Simulation summary

Compound, Symmetry, System, Theory, Remark, Result
La3AgGeS7, #173, "neutral missing La atom, 24-atom cell, from the pure elements", DFT (PBE), -, defect formation enthalpy ΔHf 8.1 eV
rubidium cadmium arsenide RbCd4As3, #166, "neutral missing Cd atom (3-fold site), 32-atom cell, from the pure elements", PET-OMAD-S (machine-learned potential), -, defect formation enthalpy ΔHf 1.9 eV
molybdenum aluminum germanide MoAlGe, #153, -, LAK, doubtful: it includes the strain energy of another functional's geometry, E_f -0.2 eV/atom
In2AsO5, #2, -, DFT (PBE), -, θD^el 359.3 K